Computed values

amorphous In-Ga-O with In:Ga = 2:1, O atom (bonded to 4 In at 2.12 to 2.39 Å), defect-free, quenched sample 3 / HSE06 on r2SCAN geometries (remark: such values missed their lab check; a learned potential made the glass) / C_Q(¹⁷O): -3.44 MHz
Ru(0001), with a quarter layer of O in hcp hollows (2×2), C atom (bonded to 3 H and C; C-C 1.52 Å) of intact adsorbed ZnEt2, coverage 0.57 per nm² / r2SCAN ΔSCF on r2SCAN+rVV10 geometries (remark: not checked against measurements; at best metastable, as a reacted form is lower) / ΔBE (C 1s, adsorbate-free surface WF added) vs. C bonded to 3 H and C in DEZn gas: -1.26 eV / initial-state part of the C 1s shift (relative to C bonded to 3 H and C in gaseous ZnEt2, after adding the adsorbate-free surface's work function): 1.43 eV / final-state (screening) part of the C 1s shift (relative to C bonded to 3 H and C in gaseous ZnEt2, after adding the adsorbate-free surface's work function): -2.69 eV
W-N bond-breaking reaction in wet etching of an oxidized tungsten nitride surface (modeled as the cluster WO2(OH)-NHWO2OH) by aqueous HF2⁻, 3 further explicit waters, etchant at 1 mol/L, a path on which the metal first binds the new group / PBE0-D3(BJ)/SMD//B3LYP-D4 (remark: this method missed its lab check; includes the metal's uptake of water; the metal may hold too few waters; forms with a further bridge, which can be much lower, were left out) / Gibbs free energy of the reactant complex relative to the separated reactants at 25 °C: -40.9 kJ mol⁻¹ / ΔG at 25 °C from the separated reactants to the first transition state (W–F bond formation with hydrogen transfer): -19.0 kJ mol⁻¹ / G_rel of the intermediate after coordination of a new non-water ligand to the metal and before bond cleavage (25 °C, reference: separated reactants): -66.6 kJ mol⁻¹ / ΔG of TS2 vs. separated reactants (W–N cleavage, 25 °C): -48.0 kJ mol⁻¹ / Gibbs free energy of the product complex relative to the separated reactants at 25 °C: -139.3 kJ mol⁻¹
zirconium trialuminide (ZrAl3) [I4/mmm, #139], (101)-oriented surface, D023 structure, 15.6 Å slab, relaxed in the 1×1 cell, cut between atomic planes 0.49 Å apart, with Al outermost on both sides, on one of the slab's two faces, for the Zr atom 1.75 Å below the outermost atom / r²SCAN / atomic displacement along the outward surface normal from the bulk-truncated position: 0.05 Å / magnitude of the lateral shift from the unrelaxed bulk position: 0.04 Å / q_Bader: 0.95 e / closest Zr-Al contact: 2.837 Å
reaction Mo(CH2CHCH2)Cp(CO)2* → Mo(CH2CHCH2)Cp(CO)* + CO* on Mo(110) precovered with 9.1 CO per nm², 1.75 nm² cell / RPBE//rev-vdW-DF2 (remark: any barrier to entering the layer is left out) / transition-state energy referenced to the vapor-phase reactant: 3.00 eV
Ge(100)-p(2×2) (clean, buckled dimers), C atom (bonded to 3 H and N; one of 6 alike) of intact adsorbed HfCp(NMe2)3, coverage 0.78 per nm² / HSE06 ΔSCF on r2SCAN+rVV10 geometries (remark: its lab check passed, but had no case like this; partly dissociated, with a bond stretched by over 18%) / C 1s binding energy (referenced to the vacuum level of the adsorbate-free surface, calibrated to one measured line): 290.53 eV
a-In–Ga–Zn–O with cation ratio In:Ga:Zn = 5:1:6, O atom (bonded to 3 In and 1 Zn; 2.70 Å from the defect) at an O vacancy with one H 2.5 Å away (charge -1; as H on metal; the missing O was bonded to 2 In and 2 Zn; the metals nearest to the vacant site are In at 1.6 Å, In at 1.9 Å, In at 2.5 Å, Zn at 2.5 Å and Zn at 2.8 Å) / HSE06 on r2SCAN geometries (remark: such values missed their lab check; a learned potential made the glass; it may ionize in a larger cell; metals trap two of the electrons, and in HSE06 such forms are almost never as stable as charge +1; includes a lasting rearrangement of the glass) / C_Q(¹⁷O): 3.43 MHz
hafnon (hafnium silicate), hafnium-site lanthanum (La_Hf), net spin 1 μB at charge 0 and 0 μB at charge -1 / r²SCAN (remark: less sure for a partly filled level; this method missed its lab check) / (-1/0) thermodynamic transition level above the valence band edge: 0.12 eV / (-1/0) thermodynamic transition level below the conduction band edge: 5.87 eV
Al2SiO5 on (0001)-oriented GaN, Ga dangling bond (backed by three N) with added Cl (charge 0; 0.1 Å into the GaN from the interface at the Ga face (0001) of GaN; nearest its centre are Cl at 1.1 Å, Ga at 1.1 Å and N at 2.2 Å) in a stack / PBEsol on HSE06 geometries (remark: atoms' shifts narrowly missed their lab check; one small model of the interface; includes a wider rearrangement of the stack) / Ga 2p ΔBE due to the defect (initial state, single atom, r = 3.1 Å from the defect centre): 0.35 eV / O 1s ΔBE due to the defect (initial state, single atom, r = 3.2 Å from the defect centre): 0.24 eV / defect-induced ΔEB(O 1s) (initial state, one atom 3.3 Å from the defect center, lower of 2 distinct values there): -0.48 eV / initial-state O 1s BE shift due to the defect for the atom with the higher of 2 distinct values 3.3 Å from its center: -0.12 eV / Al 2p ΔBE due to the defect (initial state, single atom, r = 3.5 Å from the defect centre): 1.27 eV / Ga 2p ΔBE due to the defect (initial state, single atom, r = 3.5 Å from the defect centre): 0.43 eV
gas-phase ion-pair formation e⁻ + Pd(OH)(hfac) → Pd(OH)⁺ + hfac⁻ + e⁻, hfac: hexafluoroacetylacetonato / B2GP-PLYP-D3(BJ)//ωB97X-D3(BJ) (remark: not checked against measurements) / thermochemical onset at 0 K: 8.20 eV
the transition state for diffusion of B into the Si-terminated MnP-type RhSi(011) surface, axes b < a < c, 1.3 B atoms/nm², between its most stable site on the surface and that up to 2.15 Å deep / rev-vdW-DF2 / largest atomic displacement in the host lattice: 0.64 Å / host-lattice distortion energy E_dist: 1.37 eV
the aqueous cleavage of the Ti-O bond of Ti(OH)3-OTi(OH)3 (a cluster model of TiO2) by H3PO4, no further explicit waters, etchant at 1 mol/L, a path on which the metal first binds the new group / ωB97M-V/C-PCM//B3LYP-D4 (remark: this method missed its lab check; includes the metal's uptake of water; the metal may hold too few waters; forms with a further bridge, which can be much lower, were left out) / Gibbs free energy of the product complex relative to the separated reactants at 25 °C: 11.2 kJ mol⁻¹
loss of H⁺ from the neutral complex [Zr(C2H4NO2)2(OH)2(H2O)] to give [Zr(C2H4NO2)2(OH)3]⁻ in water, ligand, in any protonation state: glycinate / ωB97M-V/C-PCM//B3LYP-D4 with no outer waters and a literature proton hydration energy (remark: the same calculation in ωB97M-V/SMD missed its lab check) / pK_a at 25 °C: 4.3
amorphous In-Ga-O with In:Ga = 1:5, Ga atom (bonded to 4 O; 3.94 Å from the defect) at an O vacancy holding one H (charge -1; as H on metal; the missing O was bonded to 4 Ga; nearest metals Ga at 1.4 Å, Ga at 1.8 Å, Ga at 2.3 Å, Ga at 2.5 Å and Ga at 3.3 Å) / LAK on r2SCAN geometries (remark: such values missed their lab check; a learned potential made the glass; it may ionize in a larger cell; metals trap two of the electrons, and in HSE06 such forms are almost never as stable as charge +1; the sign means little, as η is near 1) / C_Q (e²qQ/h) of ⁷¹Ga: -17.3 MHz
amorphous GeSe2, one H2 molecule, at one cell's bottleneck, centred 2.29 Å from the nearest atom of the undisturbed glass, closest contact H to Se 2.49 Å, at the transition state / r2SCAN+rVV10 (remark: a learned potential made the glass) / harmonic wavenumber ν̃ of the highest-frequency guest mode in a rigid glass matrix: 4260 1/cm / 2nd highest guest harmonic frequency in the frozen-host approximation: 620 1/cm / 3rd highest harmonic frequency of the guest (host atoms fixed): 370 1/cm / 4th highest harmonic frequency of the guest (host atoms fixed): 300 1/cm / 5th highest harmonic frequency of the guest (host atoms fixed): 290 1/cm
P-doped CdTe (F-43m, 4.5×10²⁰ cm⁻³, 3.12% of Te sites substituted), periodic array of neutral dopants, at the undoped r2SCAN+rVV10 lattice, no spin-orbit coupling / LAK on r2SCAN geometries (remark: the same calculation in HSE06 missed its lab check) / theoretical hole-induced band gap change in the pristine host (jellium model, equal carrier density): 0.007 eV / absorption-edge blueshift for the pristine host with as many holes and a uniform compensating background: 0.257 eV / Drude effective mass of the pure host with as many valence-band holes on a homogeneous negative background: 0.622 m0 / unscreened plasma energy of the undoped host at the same hole concentration with a jellium background: 1.00 eV